Simulation summary

Si (space group Fd-3m), Ag_i at the 30° Shockley partial, Burgers vector 1/6⟨112⟩, line along ⟨110⟩, glide plane (111), core structure: glide set, with its core atoms paired along the line, one defect per 15.4 Å of line; HSE06 on r2SCAN geometries (remark: the same calculation in r2SCAN missed its lab check); defect–dislocation binding energy for q = +1, positive for attraction 1.33 eV
amorphous InGaZnO4 of low density (5.24 g/cm³), O atom (bonded to 3 In at 2.07 to 2.12 Å), defect-free, quenched sample 1; r²SCAN (remark: such values missed their lab check; a learned potential made the glass); nuclear quadrupole coupling constant C_Q of ¹⁷O 4.71 MHz; EFG tensor asymmetry 0.55
pristine Mo(110), N atom (bonded to 2 H and C, and to Mo of the surface) of intact adsorbed aniline, at a coverage of 0.89/nm²; r2SCAN+rVV10; bond distance R(N–H) 1.01 Å; bond distance R(N–C) 1.44 Å; adsorbate–surface N–Mo bond length 2.30 Å; z coordinate relative to the highest non-hydrogen atom of the slab without adsorbate 2.3 Å
RhCl(CO)(ads) → Rh(CO)(ads) + Cl(ads) on Si-terminated RhSi(011) (MnP type, axes b < a < c); rev-vdW-DF2; r(Rh···Cl) of the scissile bond in the transition structure 2.62 Å; imaginary frequency of the transition state (magnitude, rigid slab) 81 cm-1; q_Bader(ads) at the TS -0.81 e; ZPE correction to E_a,fwd -0.02 eV
α-cristobalite SiO2(101) with 4.9 single silanols per nm², N atom (in C4H13N2OZr; bonded to 2 C and Zr; accepting an H bond from O; one of 2 alike) of the adsorbed product of the step O-Zr(NMe2)3* + H2O → O-Zr(NMe2)2(OH)* + HNMe2 (earlier: Zr(NMe2)4 binds at O-H and loses NMe2 as HNMe2), coverage 0.61 per nm²; r2SCAN on r2SCAN+rVV10 geometries (remark: the product may have lower forms); ground-state Bader charge of N -1.31 e; Bader charge on N in the core-hole state, including the charge of the hole -1.21 e; Bader electrons gained by the adsorbate upon core-hole creation (overestimates the charge transfer) 0.15; spread of the N 1s initial-state shifts across like atoms (highest minus lowest) 0.10 eV
gas-phase dissociative ionization e⁻ + InMe2(nBu) → InMe(nBu)⁺ + CH3 + 2 e⁻; r2SCAN-D4//ωB97X-D3(BJ) (remark: not checked against measurements); thermochemical threshold at 0 K 7.99 eV
the reaction SiHI3* → SiI3* + H* on Si-terminated IrSi(011) (axes b < a < c); harmonic transition-state theory on optB88-vdW//rev-vdW-DF2 (remark: the same calculation in rev-vdW-DF2 missed its lab check on barriers; the path may rise further; it probably has a faster way to split; only an estimate, as no saddle converged; a reactant or product has no intact minimum; further bonds break past the saddle); common logarithm of the rate constant of the back reaction in s⁻¹ per site, at 300 °C and unit coverages 0.4
HfO2 on Si(001) with an interfacial SiO2 layer, interstitial H (charge -1; 7.4 Å into the Si from the Si/SiO2 interface at the channel's lower face; nearest its centre are H at 0.0 Å, Si at 1.7 Å and Si at 2.4 Å) in a stack; PBEsol on HSE06 geometries (remark: atoms' shifts narrowly missed their lab check; one small model of the interface); mean initial-state Si 2p core-level shift (CLS) in binding energy due to the defect for 2 atoms at 2.9 Å from its centre -0.23 eV; defect-induced initial-state Si 2p core-level shift for one atom 4.2 Å from the defect center -0.49 eV; defect-induced initial-state Si 2p core-level shift for one atom 4.3 Å from the defect center -0.22 eV; defect-induced ΔE_B(Si 2p) (initial state, averaged over 2 atoms 4.4 Å from the defect center, lower of 2 distinct values there) -0.21 eV; defect-induced Si 2p core-level binding energy shift (initial-state approximation, single atom at 4.4 Å from the defect centre, higher-valued of 2 groups there) -0.17 eV; defect-induced initial-state Si 2p core-level shift for one atom 4.5 Å from the defect center -0.19 eV
N-vacancy defect near the interface between Al2O3 and GaN(0001), d = 0.9 Å from interface 2 into GaN, (000-1) N-face of GaN abutting Al2O3, NN: 1 Al + 3 Ga; HSE (remark: one site in one model); net spin moment, q = +3 0.00 μ_B; d_min(Ga–Ga) across the vacancy, q = +3 3.83 Å
Ir(hfac)(CO)2 adsorbed on Ir(211), hfac: hexafluoroacetylacetonate; optB88-vdW//rev-vdW-DF2 (remark: the same calculation in rev-vdW-DF2 missed its lab check on binding energies; some starts fell apart, so it may be short-lived); free energy of adsorption with harmonic vibrational contributions at 200 °C and 10 Pa -2.75 eV; free energy of adsorption with harmonic vibrational contributions at 300 °C and 10 Pa -2.45 eV; free energy of adsorption with harmonic vibrational contributions at 400 °C and 10 Pa -2.16 eV
CuAl2 (space group I4/mcm), V_Al–O complex, O coordination: 3 Al, vacancy E_f included, O ref.: H2O with H2 evolved, Al ref.: pure element; RPBE on rescaled r2SCAN geometries (remark: not checked against measurements); solution energy without ZPE correction 0.03 eV; solution energy E_sol with r²SCAN ZPE -0.17 eV
clean (10-10)-oriented GaN surface, Cl atom (in Cl2MoO2; bonded to Mo, and to Ga of the surface) of reacted MoO2Cl2 (split into ClMoO2 (on Ga and N) and Cl (on Ga)), at a coverage of 1.01/nm²; PBEsol ΔSCF on r2SCAN+rVV10 geometries (remark: its lab check passed, but had no case like this; other products may be lower); binding energy E_b of the chlorine 2p3/2 level with respect to the vacuum level of the surface without adsorbates (calibrated to one measured line) 203.93 eV
SiH2I2(ads) on Si-terminated MoSi2(112), tetragonal phase; optB88-vdW//rev-vdW-DF2 (remark: the same calculation in rev-vdW-DF2 missed its lab check); chemisorption or physisorption energy (negative if bound) -0.71 eV; formation energy E_f with respect to gaseous HI, SiH4 and H2 -2.07 eV
Ce-alloyed polar Pca2₁ Hf0.5Zr0.5O2 with Ce on 25% of cation sites, 0 GPa, Hf12Zr12Ce8O64 quasirandom supercell, single configuration, single domain, 1-axis on the long axis, 3-axis on the polarization vector as defined from cubic fluorite; r²SCAN (remark: not checked against measurements); elastic stiffness coefficient c11 (Voigt notation) 313 GPa; elastic stiffness coefficient c22 (Voigt notation) 382 GPa; elastic stiffness coefficient c33 (Voigt notation) 380 GPa; elastic stiffness coefficient c23 (Voigt notation) 143 GPa; elastic stiffness coefficient c13 (Voigt notation) 114 GPa; elastic stiffness coefficient c12 (Voigt notation) 135 GPa
Heusler Cu2TiIn (space group Fm-3m); r2SCAN + Boltzmann transport with electron-phonon scattering (remark: this method missed its lab check on Hall coefficients for a constant mean free path); ordinary R_H at 295 K (low-field limit, negative if electron-like) -2.36 ×10⁻¹⁰ m³/C; lattice-scattering-limited Hall mobility at 295 K 13 cm² V⁻¹ s⁻¹
elementary step *NH → *H + *N on the Si-terminated (10-12) surface of NbSi2; harmonic transition-state theory on RPBE//rev-vdW-DF2 (remark: the surface itself rearranges); log10 k_fwd (s⁻¹) at 200 °C -0.4; log10 k_fwd (s⁻¹) at 300 °C 2.0; log10 k_fwd (s⁻¹) at 400 °C 3.7; common logarithm of the rate constant of the back reaction in s⁻¹ per site, at 300 °C and unit coverages 3.2